Computed values

Within vdW-DF-C09, monoclinic ordered Ba₀.₅Sr₁.₅MgSi₂O₇ in Cm, monoclinic (remark: doubtful: it includes the strain energy of another functional's geometry) is found to have a formation energy referenced to the P-421m phases of Ba₂MgSi₂O₇ and Sr₂MgSi₂O₇ of 0.529 meV atom⁻¹.